* monoclinic Ti₂V₂C₃ [C2/m], anion: C: DFT-r2SCAN energy of hydrolysis to CH4 -2.46 eV per H₂O